DFT results

We ran hybrid DFT (HSE06) on a pair made of an O-site vacancy and a N-on-O substitution in β-Ga2O3 [No. 12] (charge +2, spin 1/2, on the O site with 4 Ga at a mean 2.01 Å and the O site with 3 Ga at a mean 1.87 Å, about C1 symmetry, nucleus: Ga with 3 O at 1.83 to 1.87 Å and 1 N at 1.90 Å, 1.9 Å from the atom with the most spin) and found that its ⁶⁹Ga quadrupolar coupling constant C_Q is 13.0 MHz, its EFG asymmetry parameter η is 0.54, its site spin magnetisation (Voronoi-cell integration) is -0.001 electrons, its l = 0 projected spin population in the atom's PAW sphere is -0.007 electrons, its spin-up minus spin-down p occupation in the atom's PAW sphere is -0.009 electrons and its integrated d spin density inside the atomic PAW sphere is 0.009 electrons.
We ran r2SCAN on HSE06 geometries on a N-site vacancy in alpha-GaN (charge 0, spin 1/2, about Cs symmetry, nucleus: Ga with 4 N at 1.94 to 1.95 Å, 5.57 Å from the atom with the most spin, mean of 4 alike) (remark: the sign means little, as η is near 1) and found that its ⁶⁹Ga quadrupolar coupling constant C_Q is -2.03 MHz.
We ran DD-PBE0 on HSE06 geometries on a pair made of a Zn-site vacancy and a Hf-on-In substitution in InGaZnO4 [No. 10] (Ga and Zn ordered in rows, charge 0, spin 1/2, on the In site with 6 O at a mean 2.19 Å, about C1 symmetry, nucleus: Ga with 5 O at 1.87 to 2.18 Å, 1.89 Å from the atom with the most spin) (remark: this charge is never the stable one) and found that its ⁶⁹Ga quadrupolar coupling constant C_Q is -10.3 MHz and its site spin magnetisation (Voronoi-cell integration) is -0.009 electrons.